Computed values

With transition-state theory on r²SCAN+rVV10, we obtain for the reaction Si-N + HBr → Si-Br + H-N of one molecule with one Si-N bond in amorphous SiBCN with 8 at.% H (Si28B24N54C8H10 model) (at one 1.67 Å bond picked as typical, with the attacked Si bonded to 3 N and 1 C, and the leaving N to 3 Si at angles of 124° and 140° to the bond) (remark: not checked against measurements; the glass is a bond-switching model; other bonds change too; the attacked bond doesn't fully break; no tunnelling or back reaction) a common logarithm of the preexponential factor A in s⁻¹ (T = 25 °C, zero-point contribution included) of 13.8, a common logarithm of the preexponential factor A in s⁻¹ (T = 400 °C, zero-point contribution included) of 13.3 and a common logarithm of the preexponential factor A in s⁻¹ (T = 900 °C, zero-point contribution included) of 13.2.

Calculations on a Sn atom occupying a Hf lattice site in HfSiO4 (hafnium silicate) (I41/amd, tetragonal) (charge +1, spin 1/2, about C1 symmetry, nucleus: O with 1 Si at 1.61 Å, 1 Sn at 2.22 Å and 1 Hf at 2.26 Å, 2.52 Å from the atom with the most spin) with r²SCAN on HSE06 geometries (remark: in a test radical the isotropic part was over 25% off the all-electron value) yield an isotropic part of the ¹⁷O hyperfine tensor of -5.37 MHz and an anisotropic ¹⁷O hyperfine coupling constant b (A∥ = a + 2b) of -8.89 MHz.

With RPBE//rev-vdW-DF2, we obtain for the bond scission (CH3)3CNH2(a) → CH3C(CH2)(CH3)NH2(a) + H(a) on Mo(110) with an ethylbenzene adlayer of 1.7 molecules/nm² (1.75 nm² cell, PhEt: ethylbenzene) (remark: the layer rearranges into a higher form than its reference, and a lower one may exist; the search may have missed a lower arrangement of the layer; any barrier to entering the layer is left out) an Ea,app (from the gas-phase reactant) of 1.45 eV.

With HSE06, we obtain for an Y atom occupying a Hf lattice site paired with a H interstitial defect in o-hafnium oxide (Pca21, orthorhombic) (charge -1, spin 1/2, about C1 symmetry, nucleus: O with 1 H at 1.53 Å, 2 Hf at 2.07 to 2.14 Å and 1 Y at 2.19 Å, 1.53 Å from the atom with the most spin) (remark: this charge is never the stable one; the electron may be partly the host's own) a spin-up minus spin-down p occupation in the atom's PAW sphere of 0.221 electrons.

With PBE0-D3(BJ) on r²SCAN+rVV10 geometries, we obtain for the reaction Ge-Se + HCl → Ge-Cl + H-Se of one molecule with one Ge-Se bond in non-crystalline GeSe (at one 2.55 Å bond picked for a low transition state, with the attacked Ge bonded to 2 Se, and the leaving Se to 2 Ge at an angle of 107° to the bond) (remark: a learned potential made the glass; the attacked bond doesn't fully break) a computed HOMO–LUMO gap of the transition-state cell at Γ of 1.90 eV and a computed supercell band gap at Γ in the product state of 1.86 eV.

Calculations on an O atom (bonded to 1 In and 2 Zn; 3.03 Å from the defect) at an O vacancy holding two H (charge 0; as two H on metals; the missing O was bonded to 2 In and 1 Zn; nearest metals Zn at 2.0 Å, In at 2.1 Å, Zn at 2.9 Å, In at 3.1 Å and Zn at 3.4 Å) in amorphous multicomponent oxide with In, Ga and Zn cations in a mole ratio of 2:1:2 with r²SCAN (remark: such values missed their lab check; a learned potential made the glass; includes a lasting rearrangement of the glass) yield a C_Q (e²qQ/h) of ¹⁷O of 5.40 MHz and an asymmetry parameter η of the electric field gradient tensor of 0.26.

With rev-vdW-DF2, we obtain for C2* decomposition to 2 C* over RuAl(110) with mixed Al–Ru termination a dTS(C–C) of the breaking bond of 1.94 Å, a ν_imag of the transition state (magnitude, slab frozen) of 301 1/cm, a Bader charge on the adsorbate in the transition state (net) of -2.16 e and a ΔZPE‡ (forward) of -0.05 eV.

Calculations on Na:ZrO2 in the antipolar Pbca phase, 6.25 cation% Na, with compensating V_O on 4.69% of O sites (stress-free, one quasi-random Zr30Na2O61 cell) with r²SCAN (remark: not checked against measurements) yield a shortest cell edge in the pseudocubic setting of 5.046 Å, a pseudocubic lattice parameter bpc, with apc ≤ bpc ≤ cpc of 5.148 Å and a length of the longest pseudocubic cell edge of 5.260 Å.